ordered ZnSe₀.₅Te₀.₅ (P-4m2); HSE06 (remark: doubtful: it includes the strain energy of another functional's geometry); energy relative to the P3m1 structure -9.54 meV/atom
ordered MgSe₀.₅Te₀.₅ (R3m); PET-MAD-S 1.6+D3(BJ) (machine-learned potential); energy relative to the P3m1 structure 1.70 meV/atom
CuAu-type In₀.₅Ga₀.₅As; PBEsol; energy relative to the P3m1 structure -18.49 meV/atom
ordered MgS₀.₅Te₀.₅ (R3m); PBEsol; energy relative to the P3m1 structure 7.83 meV/atom